Crystal & Space group & Case & Functional & Remark & Result \\
\hline
unsupported 8-cation-layer HfO₂ (100) slab cleaved from the tetragonal P42/nmc phase & - & indexed on a 3.6 × 3.6 × 5.2 Å cell, at +1.5% biaxial strain, bare & r²SCAN+rVV10 & not checked against measurements; the film left that phase as it relaxed, and what it became depends on the search & distance between cation planes 1 and 2, counting inward from the surface (average of top and bottom faces) 1.111 Å; distance between cation planes 2 and 3, counting inward from the surface (average of top and bottom faces) 2.484 Å; distance between cation planes 3 and 4, counting inward from the surface (average of top and bottom faces) 1.250 Å; distance between cation planes 4 and 5, counting inward from the surface (average of top and bottom faces) 2.391 Å \\
polar orthorhombic (Pca21) HfO2 with Sr on 3.12% of the cation sites and compensating vacancies on 1.56% of the O sites & - & (111) film at +1% biaxial strain, one quasi-random Hf31SrO63 cell, uniform polarization reversal through the tetragonal structure & PBEsol & the same calculation in r2SCAN+rVV10 missed its lab check; the tetragonal structure is distorted; real films switch at far lower fields & Ec (intrinsic, max. path slope, forward) 15.8 MV/cm; intrinsic coercive field from the maximum slope of the switching path, backward 8.5 MV/cm \\
α-Al₂O₃(0001) (hydroxylated, 15.3 μ-OH/nm²) & - & ordered monolayer of the silanetriol C2H8O3Si (O-H* + R-Si(OH)3 → O-Si(OH)2R* + H2O, R = ethyl), 3.41 molecules per nm², 2 per cell & rev-vdW-DF2 & the silanes aren't cross-linked & average number of bonds anchoring the adsorbate to the surface 1 per molecule; bond length ⟨r(Si_mol–O_surf)⟩ 1.67 Å \\
H₃PO₄-facilitated splitting of the Si–N linkage of Si(NH₂)₃-NHSi(OH)₃ (a molecular model of silicon nitride) by water in aqueous media & - & 3 further explicit waters, etchant at 1 mol/L, associative path & LC-ωPBE-D3(BJ)/SMD//B3LYP-D4 & this method missed its lab check; in ωB97M-V/SMD it lies below a neighboring minimum, so is no barrier from that side & ΔG(TS2, 2 H transfers) vs. separated reactants at 25 °C -40.4 kJ mol⁻¹; Gibbs energy of the seventh transition state relative to the separated reactants (H transfer, 25 °C) -82.7 kJ/mol \\
InP(100)-(2×2), ending in P dimers with one H each & - & etch step *In + *PH2 + HF(g) → *In-F + PH3(g) (HF turning PH2 into PH3; once the site has reacted with 1 HF), 1.39 nm² cell & transition-state theory on RPBE//r²SCAN+rVV10 & not checked against measurements; a spin crossing wasn't calculated; the products lie above the transition state & common logarithm of the reaction frequency per free site in s⁻¹ at 25 °C, gas supplied at 1 Torr -2.1; common logarithm of the reaction frequency per free site in s⁻¹ at 250 °C, gas supplied at 1 Torr -0.2; common logarithm of the reaction frequency per free site in s⁻¹ at 600 °C, gas supplied at 1 Torr 0.9; log10 of the kinetic constant in s⁻¹ for the adsorbed molecule passing over the barrier at 25 °C 5.1 \\
hydroxylated (101) surface of α-cristobalite SiO₂, 4.9 OH nm⁻², all single silanols & - & reaction O-HfCl3* + H → O-HfCl2* + HCl (ligand's removal by a hydrogen atom; following O-H* + HfCl4 → O-HfCl3* + HCl; the grafted Hf is bonded to one O and one OH of the surface), 1.63 nm² cell & r²SCAN+rVV10 & not checked against measurements; a lower path may exist; no saddle was found & Ea from the adsorbed state 0.86 eV; overall barrier height, largest energy difference between any state and a later, higher one, counting desorption 0.86 eV \\
an O vacancy in amorphous In-Ga-Zn oxide (In:Ga:Zn = 2:1:2) & - & mean over sites, Fermi level at the conduction band minimum, against ½O2 & HSE06 (relaxed in HSE06) & a learned potential made the glass; not checked against measurements & defect formation energy E^f[X^q] for q = +2 2.90 eV \\
butanal adsorbed on 4H-SiC(0001), with one OH on each top Si atom & - & coverage 1.02 per nm², intact & r²SCAN+rVV10 & an idealized termination & net Bader charge of the adsorbate 0.01 e; adsorption-induced vacuum level shift -0.37 eV \\
the gas-phase reaction GeMe3(OiPr) → GeMe3 + OiPr & - & - & r²SCAN-D4//PBE0-D3(BJ) & not checked against measurements & bond dissociation energy at 298 K (as an enthalpy) 371.2 kJ mol⁻¹ \\
Rh & Fm3̄m & free-standing (110) nanofilm (thickness 1.21 nm), 9 atomic layers, 300 K, current along [1-10] & r²SCAN & not checked against measurements; magnetic here, unlike the bulk, perhaps spuriously; functionals differ widely on its moments & width-normalized ballistic conductance 26.1 G₀/nm; specific ballistic conductance Gb/A 1.67 ×10¹⁵ S/m²; ballistic G/A as a fraction of the bulk value 0.721; σ/σ_bulk (same constant τ) 0.595; majority-spin fraction of the ballistic conductance 57 % \\
amorphous Si₂N₂O network & - & one triplet O2 molecule & rev-vdW-DF2 on r²SCAN+rVV10 geometries & not checked against measurements; a learned potential made the glass; the search can miss sites where the gas takes an electron or reacts; for the intact gas, which may also react with the glass; in some cells the gas is partly an ion, which semilocal DFT favours, or the gas reacts beyond the saddle, or another electronic state may be lower, or some of the gas's spin passes to the glass & median permeation barrier over 5 cells (highest point on the lowest-barrier path through the glass, relative to the free gas) 3.23 eV; energy barrier for diffusion along the easiest path through the glass (highest point minus lowest-energy site, median of 5 supercells) 2.77 eV \\
β-Si₃N₄ & P6₃/m & platinum in an interstitial position (Ptᵢ), net spin 1 μB at charge +1 and 0 μB at charge 0 & HISS & one vibration describes it poorly; such values missed their lab check & mean number of phonons emitted (Huang–Rhys factor) on relaxing in charge state +1 from the charge 0 geometry 89; effective mode energy in charge state +1, one-dimensional +1/0 configuration coordinate 11 meV; mean number of phonons emitted (Huang–Rhys factor) on relaxing in charge state 0 from the charge +1 geometry 94; effective mode energy in charge state 0, one-dimensional +1/0 configuration coordinate 13 meV; emission FWHM at 0 K for electron capture in charge state +1 0.41 eV \\